rev-vdW-DF2 gives ScB5N6 (P-62m, #189) (with the lattice vectors of AlB5N6) (remark: doubtful) a hole mass (harmonic mean over directions) of 1.978 m_e.
r²SCAN predicts that Sr2H3I (P-3m1, #164) has a hole mass (harmonic mean over directions) of 0.372 m_e.
GGA-PBEsol predicts that silver orthothiophosphate (Pmn21, #31) (biaxially strained by +3.6% in the (001) plane, cell otherwise fixed) has a hole mass (harmonic mean over directions) of 0.828 m_e, an energy relative to the unstrained cell of 20.03 meV/atom and a mean in-plane stress, positive in tension of 4.076 GPa.
DFT-LDA predicts that Zn3SeTe2 (I-4m2, #119) has a hole mass (harmonic mean over directions) of 0.169 m_e.
GGA-PBE gives AuAsO2 (R-3m, #166) (remark: doubtful) a hole mass (harmonic mean over directions) of 1.348 m_e.
GGA-PBEsol predicts that barium calcium hafnium oxide (BaCaHf2O6) (P4/mmm, #123) (remark: doubtful) has a hole mass (harmonic mean over directions) of 1.275 m_e.
r²SCAN gives strontium tin molybdenum oxide (SrSnMoO6) (P312, #149) (remark: doubtful) a hole mass (harmonic mean over directions) of 6.475 m_e.
mBJ gives ZrGeSi2O8 (Pm, #6) a hole mass (harmonic mean over directions) of 1.999 m_e.
LAK predicts that ZrSn3S4Se4 (P3m1, #156) (biaxially strained by +2.4% in the (0001) plane, cell otherwise fixed) has a hole mass (harmonic mean over directions) of 0.339 m_e.
GGA-PBEsol predicts that TlGeI3 (R3m) has a hole mass (harmonic mean over directions) of 0.075 m_e.
DFT-LDA gives cadmium manganese sulfide (CdMnS2) (R3m, #160) (remark: not the ground state; doubtful: the gap is so narrow that the bands may be inverted) a hole mass (harmonic mean over directions) of 0.177 m_e.
r²SCAN gives lithium aluminum titanium oxide (LiAlTi2O6) (Pmm2, #25) (at p = 3 GPa) a hole mass (harmonic mean over directions) of 2.315 m_e.